r²SCAN run on Sr3MgZrO6 (R-3c), (10-11) face finished: surface energy σ = 1.08 J/m²
r2SCAN+D4 run on BiGeSe2I (R3m), (01-18) face finished: surface energy σ = 0.28 J/m²
r²SCAN run on Pr3AsO6 (Cmc21), (111) face (remark: perhaps lowered by a distortion) finished: surface energy σ = 0.77 J/m²
r2SCAN+rVV10 run on CuHgZnAlTe4 (I-4), (100) face finished: surface energy σ = 0.58 J/m²
r²SCAN run on Ag8PbMg16CdGa6S32 (P-42m), (201) face finished: surface energy σ = 0.61 J/m²
r²SCAN run on IrAs2 (P2/c), (011) face finished: surface energy σ = 1.24 J/m²
r²SCAN run on CaF2-type NiSi2, (110) face, no spin finished: surface energy σ = 1.22 J/m²
r²SCAN run on LiYSnWO6 (P21), (001) surface finished: surface energy σ = 0.28 J/m²
r²SCAN run on K2Ge2SiO7 (P21), (011) face finished: surface energy σ = 0.70 J/m²
r²SCAN run on LaTiN2 (Pmmn), (101) face finished: surface energy σ = 1.36 J/m²
r²SCAN run on La6Rh5 (Pnnm), (112) face finished: surface energy σ = 1.01 J/m²
r²SCAN run on Ta4Co3Au2 (I4/mmm), (107) face finished: surface energy σ = 2.24 J/m²